DFT results

Compound	Symmetry	Method	Result
IrPtGe<sub>4</sub>	#141	r2SCAN	5d orbital population per Ir atom (occupied states) 8.1; occupied Ir 5d band centre relative to E<sub>F</sub> -3.43 eV; 5d orbital population per Pt atom (occupied states) 8.9; occupied Pt 5d band centre relative to E<sub>F</sub> -4.41 eV; 4s orbital population per Ge atom (occupied states) 1.5; occupied Ge 4s band centre relative to E<sub>F</sub> -8.93 eV
Ca<sub>2</sub>PdIn<sub>3</sub>	#25	r2SCAN	4d orbital population per Pd atom (occupied states) 9.5; occupied Pd 4d band centre relative to E<sub>F</sub> -2.59 eV; 5s orbital population per In atom (occupied states) 1.3; occupied In 5s band centre relative to E<sub>F</sub> -5.62 eV; 5p orbital population per In atom (occupied states) 2.5; occupied In 5p band centre relative to E<sub>F</sub> -2.24 eV
ordered Y<sub>3</sub>PSe<sub>1.5</sub>S<sub>0.5</sub>	#12	r2SCAN	4d orbital population per Y atom (occupied states) 2.1; 3p orbital population per P atom (occupied states) 3.9; occupied P 3p band centre relative to E<sub>F</sub> -3.56 eV; 4p orbital population per Se atom (occupied states) 4.7; occupied Se 4p band centre relative to E<sub>F</sub> -4.81 eV; 3p orbital population per S atom (occupied states) 4.6
Cs<sub>3</sub>K<sub>2</sub>TcO<sub>6</sub>	#12	r2SCAN	5p orbital population per Cs atom (occupied states) 5.9; centroid of the occupied Cs 5p PDOS (E<sub>VBM</sub> = 0) -7.94 eV; 3p orbital population per K atom (occupied states) 6.0; centroid of the occupied K 3p PDOS (E<sub>VBM</sub> = 0) -12.38 eV; 4d orbital population per Tc atom (occupied states) 4.2; centroid of the occupied Tc 4d PDOS (E<sub>VBM</sub> = 0) -4.10 eV
NiRuZnGe	#216	r2SCAN	3d orbital population per Ni atom (occupied states) 9.0; occupied Ni 3d band centre relative to E<sub>F</sub> -2.35 eV; 4d orbital population per Ru atom (occupied states) 7.8; occupied Ru 4d band centre relative to E<sub>F</sub> -2.81 eV; 3d orbital population per Zn atom (occupied states) 9.9; occupied Zn 3d band centre relative to E<sub>F</sub> -7.97 eV
Mo2Ru5SiB2	P4/mbm	r2SCAN	4d orbital population per Mo atom (occupied states) 5.0; occupied Mo 4d band centre relative to E<sub>F</sub> -3.05 eV; 4d orbital population per Ru atom (occupied states) 7.3; occupied Ru 4d band centre relative to E<sub>F</sub> -3.50 eV; 3p orbital population per Si atom (occupied states) 2.6; occupied Si 3p band centre relative to E<sub>F</sub> -4.86 eV
C12H6O2S2	P21/c	r²SCAN+rVV10	3p orbital population per S atom (occupied states) 3.8; centroid of the occupied S 3p PDOS (E<sub>VBM</sub> = 0) -4.46 eV
La2AlGe	P21/m	r2SCAN	5d orbital population per La atom (occupied states) 2.1; occupied La 5d band centre relative to E<sub>F</sub> -1.52 eV; 4f orbital population per La atom (occupied states) 0.1; occupied La 4f band centre relative to E<sub>F</sub> -1.24 eV; 3p orbital population per Al atom (occupied states) 2.1; occupied Al 3p band centre relative to E<sub>F</sub> -1.75 eV
CrFe<sub>4</sub>Al<sub>3</sub>	#123	r2SCAN	3d orbital population per Cr atom (occupied states) 5.3; occupied Cr 3d band centre relative to E<sub>F</sub> -2.12 eV; 3d orbital population per Fe atom (occupied states) 6.9; occupied Fe 3d band centre relative to E<sub>F</sub> -2.51 eV; 3p orbital population per Al atom (occupied states) 2.4; occupied Al 3p band centre relative to E<sub>F</sub> -4.03 eV
C<sub>12</sub>H<sub>14</sub>N<sub>4</sub>O<sub>4</sub>Zn	#15	r²SCAN+rVV10	3d orbital population per Zn atom (occupied states) 10; centroid of the occupied Zn 3d PDOS (E<sub>VBM</sub> = 0) -3.96 eV; 2p orbital population per C atom (occupied states) 2.7; centroid of the occupied C 2p PDOS (E<sub>VBM</sub> = 0) -5.26 eV; 2p orbital population per O atom (occupied states) 4.8; centroid of the occupied O 2p PDOS (E<sub>VBM</sub> = 0) -3.48 eV
Zr<sub>8</sub>CN<sub>2</sub>	#12	r2SCAN	4d orbital population per Zr atom (occupied states) 2.9; occupied Zr 4d band centre relative to E<sub>F</sub> -1.72 eV; 2p orbital population per C atom (occupied states) 3.3; occupied C 2p band centre relative to E<sub>F</sub> -2.95 eV; 2p orbital population per N atom (occupied states) 4.1; occupied N 2p band centre relative to E<sub>F</sub> -4.55 eV
C<sub>14</sub>H<sub>11</sub>Br<sub>2</sub>N<sub>3</sub>O<sub>2</sub>	#2	r²SCAN+rVV10	2p orbital population per C atom (occupied states) 2.7; centroid of the occupied C 2p PDOS (E<sub>VBM</sub> = 0) -5.19 eV; 1s orbital population per H atom (occupied states) 0.7; centroid of the occupied H 1s PDOS (E<sub>VBM</sub> = 0) -5.94 eV; 2p orbital population per O atom (occupied states) 4.3; centroid of the occupied O 2p PDOS (E<sub>VBM</sub> = 0) -4.72 eV
Na<sub>2</sub>TlSbS<sub>4</sub>	#114	r²SCAN+rVV10	6s orbital population per Tl atom (occupied states) 1.9; centroid of the occupied Tl 6s PDOS (E<sub>VBM</sub> = 0) -3.77 eV; 6p orbital population per Tl atom (occupied states) 1.0; 5s orbital population per Sb atom (occupied states) 1.3; centroid of the occupied Sb 5s PDOS (E<sub>VBM</sub> = 0) -10.55 eV; 5p orbital population per Sb atom (occupied states) 2.5
AgAl2O2(AsO4)	C2/c	r2SCAN	4d orbital population per Ag atom (occupied states) 9.9; centroid of the occupied Ag 4d PDOS (E<sub>VBM</sub> = 0) -1.13 eV; 3p orbital population per Al atom (occupied states) 0.7; centroid of the occupied Al 3p PDOS (E<sub>VBM</sub> = 0) -4.46 eV; 4s orbital population per As atom (occupied states) 0.5; centroid of the occupied As 4s PDOS (E<sub>VBM</sub> = 0) -10.06 eV
Bi<sub>2</sub>F<sub>7</sub>	#11	r²SCAN+rVV10	6s orbital population per Bi atom (occupied states) 1.6; centroid of the occupied Bi 6s PDOS (E<sub>VBM</sub> = 0) -7.24 eV; 6p orbital population per Bi atom (occupied states) 0.9; centroid of the occupied Bi 6p PDOS (E<sub>VBM</sub> = 0) -3.85 eV; 2p orbital population per F atom (occupied states) 5.6; centroid of the occupied F 2p PDOS (E<sub>VBM</sub> = 0) -2.64 eV
CaAg<sub>2</sub>Au<sub>4</sub>Ga	#166	r2SCAN	4p orbital population per Ga atom (occupied states) 2.6; occupied Ga 4p band centre relative to E<sub>F</sub> -3.89 eV
C<sub>12</sub>H<sub>8</sub>Eu<sub>2</sub>N<sub>4</sub>O<sub>14</sub>	#15	r²SCAN+rVV10	2p orbital population per O atom (occupied states) 4.7; centroid of the occupied O 2p PDOS (E<sub>VBM</sub> = 0) -3.22 eV; 2p orbital population per N atom (occupied states) 3.6; centroid of the occupied N 2p PDOS (E<sub>VBM</sub> = 0) -4.75 eV; 1s orbital population per H atom (occupied states) 0.5; centroid of the occupied H 1s PDOS (E<sub>VBM</sub> = 0) -6.96 eV
Sr<sub>2</sub>ScNpO<sub>6</sub>	#14	r²SCAN+U	3d orbital population per Sc atom (occupied states) 1.2; centroid of the occupied Sc 3d PDOS (E<sub>VBM</sub> = 0) -3.67 eV; 6d orbital population per Np atom (occupied states) 1.7; centroid of the occupied Np 6d PDOS (E<sub>VBM</sub> = 0) -4.13 eV; 5f orbital population per Np atom (occupied states) 3.6; centroid of the occupied Np 5f PDOS (E<sub>VBM</sub> = 0) -1.84 eV
ordered Ba<sub>2.5</sub>Sr<sub>2.5</sub>In	#12	r2SCAN	5p orbital population per Ba atom (occupied states) 6.0; occupied Ba 5p band centre relative to E<sub>F</sub> -14.62 eV; 5s orbital population per In atom (occupied states) 1.7; occupied In 5s band centre relative to E<sub>F</sub> -4.93 eV; 5p orbital population per In atom (occupied states) 3.6; occupied In 5p band centre relative to E<sub>F</sub> -0.80 eV
Zr<sub>5</sub>PdBi<sub>3</sub>	#193	r2SCAN	6p orbital population per Bi atom (occupied states) 3.5; occupied Bi 6p band centre relative to E<sub>F</sub> -3.58 eV
TaRuAs	#62	r2SCAN	5d orbital population per Ta atom (occupied states) 4.1; occupied Ta 5d band centre relative to E<sub>F</sub> -3.14 eV; 4d orbital population per Ru atom (occupied states) 7.4; occupied Ru 4d band centre relative to E<sub>F</sub> -3.03 eV; 4s orbital population per As atom (occupied states) 1.4; occupied As 4s band centre relative to E<sub>F</sub> -13.27 eV
Hf3CrNi12	P4/mmm	r2SCAN	5d orbital population per Hf atom (occupied states) 3.3; occupied Hf 5d band centre relative to E<sub>F</sub> -3.46 eV; 3d orbital population per Cr atom (occupied states) 5.0; occupied Cr 3d band centre relative to E<sub>F</sub> -2.33 eV; 3d orbital population per Ni atom (occupied states) 8.9; occupied Ni 3d band centre relative to E<sub>F</sub> -2.20 eV
Y<sub>2</sub>MgSnN	#123	r2SCAN	4d orbital population per Y atom (occupied states) 2.0; occupied Y 4d band centre relative to E<sub>F</sub> -3.07 eV; 5s orbital population per Sn atom (occupied states) 1.4; occupied Sn 5s band centre relative to E<sub>F</sub> -8.27 eV; 5p orbital population per Sn atom (occupied states) 3.4; occupied Sn 5p band centre relative to E<sub>F</sub> -2.80 eV
NaTlCaCl<sub>6</sub>	#163	r²SCAN+rVV10	6s orbital population per Tl atom (occupied states) 1.0; centroid of the occupied Tl 6s PDOS (E<sub>VBM</sub> = 0) -5.52 eV; 6p orbital population per Tl atom (occupied states) 1.3; 3p orbital population per Cl atom (occupied states) 5.6; centroid of the occupied Cl 3p PDOS (E<sub>VBM</sub> = 0) -1.08 eV
Tl2CuCdCl5	Cmc21	r²SCAN+rVV10	6s orbital population per Tl atom (occupied states) 1.9; centroid of the occupied Tl 6s PDOS (E<sub>VBM</sub> = 0) -4.63 eV; 6p orbital population per Tl atom (occupied states) 0.8; 3d orbital population per Cu atom (occupied states) 9.8; centroid of the occupied Cu 3d PDOS (E<sub>VBM</sub> = 0) -0.79 eV; 4d orbital population per Cd atom (occupied states) 10
Ca<sub>2</sub>Rh<sub>2</sub>Sn	#127	r2SCAN	4d orbital population per Rh atom (occupied states) 8.7; occupied Rh 4d band centre relative to E<sub>F</sub> -2.44 eV; 5s orbital population per Sn atom (occupied states) 1.5; occupied Sn 5s band centre relative to E<sub>F</sub> -8.20 eV; 5p orbital population per Sn atom (occupied states) 3.2; occupied Sn 5p band centre relative to E<sub>F</sub> -3.12 eV
Nd<sub>2</sub>GeB<sub>2</sub>O<sub>8</sub>	#60	r2SCAN	2p orbital population per B atom (occupied states) 1.0; centroid of the occupied B 2p PDOS (E<sub>VBM</sub> = 0) -4.98 eV; 2p orbital population per O atom (occupied states) 4.9; centroid of the occupied O 2p PDOS (E<sub>VBM</sub> = 0) -2.36 eV
Li3CeU2S6	C2/m	r2SCAN	3p orbital population per S atom (occupied states) 4.7; occupied S 3p band centre relative to E<sub>F</sub> -3.93 eV
Rb<sub>4</sub>Np<sub>3</sub>O<sub>10</sub>	#139	r²SCAN+U	2p orbital population per O atom (occupied states) 4.7; occupied O 2p band centre relative to E<sub>F</sub> -3.66 eV
La<sub>2</sub>IrPd<sub>3</sub>Ge<sub>4</sub>	#99	r2SCAN	5d orbital population per La atom (occupied states) 2.1; occupied La 5d band centre relative to E<sub>F</sub> -2.57 eV; 4f orbital population per La atom (occupied states) 0.2; occupied La 4f band centre relative to E<sub>F</sub> -1.98 eV; 5d orbital population per Ir atom (occupied states) 8.0; occupied Ir 5d band centre relative to E<sub>F</sub> -2.91 eV
Bi2NiAlO6	R3	r²SCAN+U	3d orbital population per Ni atom (occupied states) 8.2; centroid of the occupied Ni 3d PDOS (E<sub>VBM</sub> = 0) -2.97 eV; 2p orbital population per O atom (occupied states) 5.1; centroid of the occupied O 2p PDOS (E<sub>VBM</sub> = 0) -3.01 eV
Nb<sub>2</sub>InC (niobium indium carbide)	#160	r2SCAN	4d orbital population per Nb atom (occupied states) 4.1; occupied Nb 4d band centre relative to E<sub>F</sub> -3.07 eV; 5s orbital population per In atom (occupied states) 1.1; occupied In 5s band centre relative to E<sub>F</sub> -5.96 eV; 5p orbital population per In atom (occupied states) 2.1; occupied In 5p band centre relative to E<sub>F</sub> -3.29 eV